Calculated properties

With r²SCAN-D4//ωB97X-D3(BJ), we obtain for electron-impact cracking of AsH$_{2}$(NCO) gas to AsH(NCO)⁺ + H + 2e⁻ (remark: not checked against measurements) a thermodynamic threshold energy at 0 K of 11.49 eV. Calculations on electron-impact cracking of BCl$_{2}$(NCO) gas to BCl(NCO)⁺ + Cl + 2e⁻ with PBE0-D3(BJ)//ωB97X-D3(BJ) (remark: not checked against measurements) yield a thermodynamic threshold energy at 0 K of 12.03 eV. With rev-vdW-DF2, we obtain for the band of the antisymmetric Si-N stretch of NH bonded to two Si (mixed with the bend of NH bonded to two Si; one mode per cell) at the reacting site after the step N-H* + Hf(NMe2)4 → N-Hf(NMe2)3* + HNMe2 on NH$_{2}$/NH-terminated β-Si$_{3}$N$_{4}$(0001) (6.0 NH$_{2}$ nm⁻², 6.0 NH nm⁻²) (1.5 nm² per periodic cell) (remark: not checked against measurements; the product may have lower forms) a surface-normal component of the infrared intensity per cell of 1.2 km/mol. Calculations on one Xe atom on free-standing monolayer h-BN with a four-atom hole (one N and its three neighbours) whose 6 rim atoms are replaced by O (at the transition state for passing through) with HSE06-D3(BJ) on r²SCAN+rVV10 geometries yield a calculated Γ-point band gap (68-atom sheet supercell) of 5.14 eV.